Simulation summary

When Ca2MgP2 in Cmc21 is calculated with G₀W₀@r²SCAN, the calculated minimum direct band gap (G0W0+SOC) is 2.89 eV and the calculated energy difference between the lowest direct and fundamental quasiparticle gaps (G₀W₀ including spin–orbit coupling) is 0.26 eV.
When SiO2 in I-43m is calculated with G₀W₀@r²SCAN, the calculated minimum direct band gap (G0W0+SOC) is 10.05 eV and the calculated energy difference between the lowest direct and fundamental quasiparticle gaps (G₀W₀ including spin–orbit coupling) is 0.20 eV.
When alpha-Al2O3 in R-3c is calculated with G₀W₀@r²SCAN, the calculated minimum direct band gap (G0W0+SOC) is 9.64 eV and the calculated energy difference between the lowest direct and fundamental quasiparticle gaps (G₀W₀ including spin–orbit coupling) is 0.00 eV.
When Na4Sr4ZrTiO10 in P4 is calculated with G₀W₀@r²SCAN (with r²SCAN's spin-orbit coupling added), the calculated minimum direct band gap (G0W0+SOC) is 6.18 eV and the calculated energy difference between the lowest direct and fundamental quasiparticle gaps (G₀W₀ including spin–orbit coupling) is 0.09 eV.
When ZnGa2GeP4 in I-4 is calculated with G₀W₀@r²SCAN (with r²SCAN's spin-orbit coupling added), the calculated minimum direct band gap (G0W0+SOC) is 1.96 eV and the calculated energy difference between the lowest direct and fundamental quasiparticle gaps (G₀W₀ including spin–orbit coupling) is 0.19 eV.
When CsK2YNb2O8 in P-3m1 is calculated with G₀W₀@r²SCAN (with r²SCAN's spin-orbit coupling added), the calculated minimum direct band gap (G0W0+SOC) is 6.91 eV and the calculated energy difference between the lowest direct and fundamental quasiparticle gaps (G₀W₀ including spin–orbit coupling) is 0.04 eV.
When CsK2LuNb2O8 in P-3 is calculated with G₀W₀@r²SCAN (with r²SCAN's spin-orbit coupling added), the calculated minimum direct band gap (G0W0+SOC) is 6.88 eV and the calculated energy difference between the lowest direct and fundamental quasiparticle gaps (G₀W₀ including spin–orbit coupling) is 0.04 eV.